DFT results

FeCoPI, sheet / r2SCAN meta-GGA (remark: doubtful) / lattice constant a 3.710 Å / lattice constant b 3.768 Å / mean distance to the nearest neighbour 2.228 Å / height between the outermost atoms 2.674 Å / shortest distance from I to its first shell of neighbours 2.460 Å / longest distance from I to its first shell of neighbours 2.475 Å
Pb2SiGe2 (space group No. 8), under uniaxial strain of +1% in the [100] direction / r2SCAN meta-GGA / lattice constant a 22.89 Å / lattice constant b 4.227 Å / lattice constant c 6.196 Å / density 6.758 g/cm³ / mean distance to the nearest neighbour 2.547 Å / shortest distance from Ge to its first shell of neighbours 2.409 Å
Zr2S3Se (space group C2/m) / rev-vdW-DF2 / lattice constant a 15.93 Å / lattice constant b 3.688 Å / lattice constant c 12.39 Å / density 4.154 g/cm³ / mean distance to the nearest neighbour 2.574 Å / β of the conventional cell 128.3 °
Pd2Al (space group No. 194) / r2SCAN meta-GGA / lattice constant a 4.281 Å / lattice constant c 5.476 Å / density 9.163 g/cm³ / mean distance to the nearest neighbour 2.561 Å; vs measured: Pd2Al (Pnma): density 9.339 g/cm³ (X-ray)